| compound | space group | case | method | heat of solution of Be [eV] | heat of solution of Be at saturation [eV] | change of volume by one atom of Be [Å³] |
|---|---|---|---|---|---|---|
| Ti3N | R-3c, #167 | single beryllium impurity atom | DFT-r2SCAN | 1.18 | 1.57 | 8.0 |